DFT results

Task: estimate the rev-vdW-DF2 result for an ordered monolayer of the amine C10H6F17N (R-NH2 → RNH2*, R = 1H,1H,2H,2H-perfluorodecyl) on bare Co(0001) (2.72 molecules per nm², 1 per cell) (remark: this kind of calculation missed its lab check; such changes were mostly too negative).
Answer: work function shift relative to the uncoated surface -1.12 eV

Task: estimate the optB88-vdW on rev-vdW-DF2 geometries result for an ordered monolayer of the carboxylic acid C12H25NO2 (R-COOH → RCOO* + H*, R = 11-aminoundecyl, H* on a surface anion) on bare monoclinic HfO2(001) (2.53 molecules per nm², 2 per cell) (remark: this kind of calculation missed its lab check; such changes were mostly too negative; the surface may rebuild to a lower form; includes a rearrangement of the surface).
Answer: work function shift relative to the uncoated surface, from the vacuum potential step in the absence of band bending -1.45 eV